Calculated properties

| Formula | Symmetry | System | Functional | Remark | Result |
|---|---|---|---|---|---|
| La2CoScO6 | P21/c, #14 | - | r²SCAN | - | bulk modulus B0 180 GPa |
| CuMn2AlO6 | C2/c, #15 | - | r²SCAN+U | - | calculated minimum direct energy gap 1.36 eV |
| KNbTeO6 | P41 | (112) surface | r²SCAN | may be polar | surface energy γ 1.05 J m-2 |
| Mn2FeRh3PdIn(010) | Pmn21, #31 | - | r²SCAN | - | work function φ 4.51 eV |
| CdSb2O6 | P-31m | - | r²SCAN+rVV10 | - | modulus of rigidity (G) 57 GPa; elastic modulus 149 GPa |
| Sr2AlNbO6 | Fm-3m, #225 | - | HSE | - | calculated electronic band gap 4.52 eV |
| Zn3Be8GaTe12 | P1 | - | r²SCANh | - | calculated band gap with SOC 1.20 eV; calculated density 5.26 g/cm3; E_hull (compound itself excluded from the hull) 60 meV per atom |
| TaF4 | I4/mmm, #139 | - | r²SCAN+D4 | - | calculated density 6.43 g/cm3; E_hull (compound itself excluded from the hull) 122 meV per atom |
| zinc blende BeTe | - | - | r²SCAN+rVV10 | - | cell volume per atom 22.4 Å^3/atom |
| TiMnCo | Cmcm | (010) surface | r²SCAN | - | work function φ 3.96 eV |
| AcO(NO3) | P-62c | - | r²SCAN | - | bulk modulus B0 72 GPa |
| Er2RhAs2 | P63/mmc, #194 | - | r²SCAN+rVV10 | - | calculated density 9.61 g/cm3; E_hull (compound itself excluded from the hull) 102 meV per atom; DOS at the Fermi level 0.28 per eV per atom |